DFT results

With DFT-PBEsol, we obtain for monoclinic UNa2O3 (C2/m) a mean distance from the O site to its 6 nearest neighbours of 2.421 Å. Calculations on tetragonal PtRh5Fe2 (I4/mmm) (biaxial ε∥ = +1.5%, (001) plane) with DFT-r2SCAN yield a density of states within about 0.2 eV of the Fermi level of 0.755 states/eV per atom, a spin polarisation near the Fermi level of -5.05 %, a largest spin moment on one atom of 3.373 μB, an energy relative to the unstrained cell of 5.471 meV/atom and a mean in-plane stress, positive in tension of 4.306 GPa. With TM, we obtain for YCoNi3Sn6 (Cm) (-2% biaxial strain in the (001) plane) a density of states within about 0.4 eV of the Fermi level of 0.552 states/eV per atom. With PET-OMat-S (machine-learned potential), we obtain for orthorhombic Al4Ni3Co2 (Pmmm) a lowest optical phonon at the zone centre (negative if imaginary) of -108.1 cm⁻¹. With BEEF-vdW, we obtain for orthorhombic ordered Sr0.25Ca0.75S (Cmmm) a formation energy of -2.27 eV per atom. With EAM (force field), we obtain for monoclinic Au2Ag5 (C2/m) (biaxial ε∥ = -1%, (100) plane) a volume of 16.9 Å³ per atom. With DFT-r2SCAN, we obtain for rhombohedral Al4CdP4S (R3m) a formation energy of -0.76 eV per atom. Calculations on monoclinic LaCN2Cl (P2_1/m) (biaxial ε∥ = -2.4%, (001) plane) with vdW-DF (remark: doubtful) yield a hole mass (harmonic mean over directions) of 2.117 m_e. Calculations on monoclinic C7H13ClN2O5 (P2_1/c) ([001]–[010] shear strain: +2.4%) with DFT (LDA) yield a computed band gap of 4.09 eV. With DFT-PBEsol, we obtain for MnPdN2 (I-42d) a density of states within about 0.2 eV of the Fermi level of 0.747 states/eV per atom. With DFT-PBEsol, we obtain for Ag3HfF7 (Cm) (-1.2% uniaxial strain along [100]) a mean electron effective mass of 0.67 electron masses. With HSE06+D3(BJ), we obtain for orthorhombic silver tricyanomethanide (Ima2) (at a pressure of 2 GPa) a computed smallest direct gap of 4.657 eV.